Simulation summary

Within r2SCAN+rVV10, Si(111) with a full top-site H termination (one H per top Si atom) after adsorbing 1.7 HCl per nm² (A = 1.15 nm² per surface cell) (remark: a rebuilt layer, which a real surface needn't reach; from a provisional projection) is found to have a mean H-Si ICOHP (added H bonded to 1 Si) of -6.11 eV and a mean H-Si bond order ICOBI (added H bonded to 1 Si) of 0.93.